formula; space group; theory; shear modulus [GPa]; Young's modulus [GPa]
CuHg8Zn3Se12; P1, triclinic; r2SCAN+rVV10; 15; 41
PdTlAs; P4/nmm, tetragonal; r2SCAN; 10; 27